Computed values

| crystal | system | functional | remark | result |
|---|---|---|---|---|
| baddeleyite-type HfO2 | pair made of an interstitial copper atom and scandium on the hafnium site, charge -1, spin 1/2, about C1 symmetry, nucleus: Hf with 7 O at 2.08 to 2.26 Å and 1 Cu at 2.68 Å, 2.68 Å from the atom with the most spin | DD-PBE0 on HSE06 geometries | this charge is never the stable one | Voronoi atomic spin population ρ 0.102 electrons |
| 4H-SiC | cadmium on the silicon site, 4H polytype, charge -1, spin 1/2, on the hexagonal site of Si, about C1 symmetry, nucleus: Si with 4 C at 1.85 to 1.89 Å, 1.85 Å from the atom with the most spin | HSE06 | - | Voronoi atomic spin population ρ 0.008 electrons; s-orbital spin population in the atom's PAW sphere -0.003 electrons; Np↑ − Np↓ in the atom's PAW sphere -0.004 electrons; Nd↑ − Nd↓ in the atom's PAW sphere 0.011 electrons |